Compound  Space group  Theory  Electron DOS effective mass [m₀]  Effective DOS N_c (T = 300 K) [per cm³]  gap to the next-higher conduction band [eV]  m_h [m₀]  m_dh* [m₀]  Effective density of states for holes at room temperature [per cm³]
Ga2LiCsH8  R-3, no. 148  DFT-r2SCAN  1.5  4.7e+19  0.43  2.8  8.8  6.6e+20
Ge7Si9  Pm, no. 6  DFT-r2SCAN  0.74  1.6e+19  0.06  0.27  0.52  9.5e+18
CaRbH3  Pm-3m, no. 221  DFT-r2SCAN  1.1  2.9e+19  1.81  2.6  8.8  6.6e+20
ScLiOS  P21/c, no. 14  DFT-r2SCAN  3.4  1.6e+20  0.00  1.3  2.0  7e+19
MoSCl  F-43m  DFT-r2SCAN  1.8  6.2e+19  0.76  9.9  27  3.6e+21
NaBr3  Pnma, no. 62  r²SCAN+rVV10  7.4  5.1e+20  0.00  3.9  4.9  2.7e+20
Sr5Si2N6  C2/c, no. 15  DFT-r2SCAN  0.44  7.2e+18  0.57  1.4  1.9  6.7e+19
InTl2CsCl6  R-3, no. 148  r²SCAN+rVV10  6.1  3.8e+20  0.47  2.0  2.0  6.9e+19
BaLaCuSeS2  Cmcm  r²SCAN+rVV10  0.78  1.7e+19  0.45  1.3  1.4  4.3e+19
SnCa3H2  Cmcm, no. 63  DFT-r2SCAN  0.40  6.3e+18  0.66  0.52  0.89  2.1e+19
Na3LiTh2Se6  C2/m  r²SCAN+rVV10  1.3  3.7e+19  0.21  2.4  4.7  2.6e+20
Rb5AsSe4Cl2  Amm2, no. 38  r²SCAN+rVV10  2.0  7.4e+19  1.82  2.4  3.4  1.6e+20